Calculated properties

crystal & system & functional & remark & ionization potential E_vac − E_VBM at the positively polarized surface [eV] & IP on the negative side of the polarization [eV] & E_vac − E_CBM at the positive polar face [eV] & EA of the negatively polarized surface [eV] & computed bandgap (counting any surface states) [eV] \\
\hline
free-standing (101) slab of polar orthorhombic (Pca21) HfO2 with 8 cation layers & polar along c, added Cl⁻/H⁺ ion pairs at 1 per 36 Å² cell, anion on the positive face and cation on the negative & HSE06 on r2SCAN+rVV10 geometries & not checked against measurements; sensitive to the arrangement of H; the k-mesh can miss a band edge & 8.05 & 6.55 & 2.93 & 1.44 & 5.1 \\